First-principles data

Crystal  Symmetry  Theory  Compression modulus [GPa]
V3Rh2  I4/mmm  PET-MAD-S 1.6 (machine-learned potential)  190
ScPd5Zn4  P4/mmm, No. 123  PBEsol  154